DFT results

r2SCAN predicts that a film, in (100) orientation, of ScZrIn (~8 Å thick, outermost In replaced by Tl) has an electron work function of 3.03 eV.